Calculated properties

[a mean-field microkinetic model on optB88-vdW//rev-vdW-DF2 (worse than guessing on published processes)] thermal ALD of Ni2Si on Ni-terminated δ-Ni2Si(100) (axes b < a < c) from Ni(iPr-dad)2, then SiH2Cl2, doses: 10 Pa for 2 s then 100 Pa for 10 s, with 5 s purges, iPr-dad: 1,4-diisopropyl-1,4-diazabutadiene (remark: this model missed its lab check; growth from the precursor alone may be false; the model has no sink for the precursor's carbon, so any that stays limits growth; some by-products' volatility is assumed; no growth of Ni2Si, with solid Si3N4 favoured; that may be false, as this functional puts deposition too far uphill; not yet steady): net per-cycle Ni growth at 100 °C = 0.00 atoms/nm², net per-cycle Si growth at 100 °C = 0.00 atoms/nm²
[a mean-field microkinetic model on optB88-vdW//rev-vdW-DF2 (worse than guessing on published processes)] AB-type thermal ALD of NiSi (A = Ni(acac)2, B = SiH3N(CH3)2) on the Ni,Si-terminated NiSi(111) surface, doses: 10 Pa for 2 s then 100 Pa for 10 s, with 5 s purges, acac: acetylacetonate (remark: this model missed its lab check; growth from the precursor alone may be false; the model has no sink for the precursor's carbon, so any that stays limits growth; saturation is unsure, as dense layers rebuild the surface; no growth of NiSi, with solid C favoured; that may be false, as this functional puts deposition too far uphill): net per-cycle Ni growth at 200 °C = 0.00 atoms/nm², net per-cycle Si growth at 200 °C = 0.00 atoms/nm²
[a mean-field microkinetic model on optB88-vdW//rev-vdW-DF2 (worse than guessing on published processes)] thermally driven ALD of NiSi2 on (111)-oriented, Si-terminated NiSi2 with the pulse sequence [Ni(acac)2] → SiH3CH3, doses: 10 Pa for 2 s then 100 Pa for 10 s, with 5 s purges, acac: acetylacetonate (remark: this model missed its lab check; the model has no sink for the precursor's carbon, so any that stays limits growth; saturation is unsure, as dense layers rebuild the surface; no growth of NiSi2, with solid SiO2 favoured; that may be false, as this functional puts deposition too far uphill; not yet steady): net per-cycle Ni growth at 100 °C = 0.015 atoms/nm², net per-cycle Si growth at 100 °C = 0.00 atoms/nm², net per-cycle Ni growth at 300 °C = 0.00 atoms/nm², net per-cycle Si growth at 300 °C = 0.00 atoms/nm²